First-principles data

compound	space group	system	functional	result
rubidium peroxide	Cmce, no. 64	start: HSE06	derived from G0W0 from HSE06	G0W0 correction to the HSE06 band gap 1.55 eV
LaBeZnH7	Cm, no. 8	-	r2SCANh	cell volume per atom 9.5 Å3/atom